According to SevenNet-l3i5 (machine-learned potential), CuS2O7 (P-1) has a formation energy of -1.08 eV/atom. At the rVV10 level, C15H15N3O2 (P-1) shows a longest center-to-vertex distance in the H coordination polyhedron of 1.102 angstrom.